DFT results

* intact O2 molecule in the interstitial space of amorphous In–Ga–Zn oxide (In/Ga/Zn = 4/2/3), void-adjacent site where it sits as triplet O2 in charge state 0, one O not bonded to any metal, the other bonded to In at 2.59 Å: HSE06 (relaxed in HSE06) (remark: a learned potential made the glass; not checked against measurements, and a related check on crystals missed; one site in one model; includes a lasting rearrangement of the glass) (-/0) level's depth below the conduction band minimum 0.89 eV, (2-/-) level's depth below the conduction band minimum 0.41 eV
* F occupying the oxygen site in amorphous 1:3:6 In-Ga-Zn oxide, oxygen site, original nearest neighbors: Ga 1.87 Å, Zn 1.97 Å, Zn 2.05 Å, Zn 2.05 Å: HISS (remark: a learned potential made the glass; not checked against measurements; one site in one model; the ion has left its site, so it's more like an interstitial near a neutral vacancy; includes a lasting rearrangement of the glass) (-/+) level's depth below the conduction band minimum -0.42 eV